DFT results

Calculations on CrHfCN (Pmma) (2 + 2 superlattice) with GAM yield a net spin moment of 0.62 μB/atom.